{"compound": "tetragonal CoMo₄Nb₅", "space_group": "P4/mmm", "method": "r²SCAN", "near-Fermi-level density of states (DOS, window half-width ≈ 0.2 eV) [states/eV per atom]": 0.700}
{"compound": "tetragonal F₂Ra₂Te", "space_group": "I4/mmm", "method": "r²SCAN", "ΔH_f [eV atom⁻¹]": -3.26}